Computed values

Within DFT-PBEsol, Mg$_2$MnSe$_3$ (magnesium manganese selenide) [Imm2, No. 44] (remark: doubtful) is found to have a directionally averaged hole effective mass (harmonic mean) of 0.436 m0.